First-principles data

TiN [Fm-3m], interstitial C atom, energetically most favorable site, C supplied by CH4 precursor, H2 given off; RPBE on rescaled r2SCAN geometries (remark: not checked against measurements); solution energy E_sol excluding zero-point energy 6.74 eV; E_sol incl. r2SCAN ZPE 6.21 eV
ZrN [Fm-3m], Ir-for-N substitution; RPBE on r2SCAN geometries (remark: not checked against measurements); defect formation energy of dissolved Ir, chemical potentials set by bulk Ir and N2 5.49 eV
an extra Hf atom in amorphous WSi2, relaxed from the largest voids, mean over sites; PBEsol on r2SCAN geometries (remark: not checked against measurements; a learned potential made the glass); insertion energy relative to bulk Hf -1.32 eV
La2O3 in the amorphous state, one He atom, deepest energy well in a single cell, centered 2.8 Å from the closest atom of the undisturbed matrix, with a closest contact of 2.82 Å between He and La; r2SCAN+rVV10 (remark: not checked against measurements; a learned potential made the glass); gas insertion energy E_ins (w.r.t. the free gas, negative for binding) 0.04 eV; zero-point energy (ZPE) contribution to the energy of solution 0.03 eV
Ta2N [P-31m], Hf-for-Ta substitution, element-rich limits at μi = μi(pure element) or where a vacancy formation energy reaches zero, other compounds neglected; PBEsol on r2SCAN geometries (remark: not checked against measurements); solution energy of Hf under Ta-rich conditions, relative to bulk Hf -0.63 eV; solution energy of Hf under N-rich conditions, relative to bulk Hf -2.21 eV
GeS2 in the amorphous state, one Xe atom, deepest energy well in a single cell, centered 3.11 Å from the closest atom of the undisturbed matrix, with a closest contact of 3.43 Å between Xe and Ge; rev-vdW-DF2 on r2SCAN+rVV10 geometries (remark: not checked against measurements; a learned potential made the glass); gas insertion energy E_ins (w.r.t. the free gas, negative for binding) -0.12 eV
ZrB2 [P6/mmm], Ga on Zr's site, rich limits set by the pure elements or spontaneous vacancies, ignoring other compounds; optB86b-vdW on r2SCAN geometries (remark: not checked against measurements; may not be converged with the cell's size); solution energy of Ga under Zr-rich conditions, relative to bulk Ga 5.15 eV; solution energy of Ga under B-rich conditions, relative to bulk Ga 1.99 eV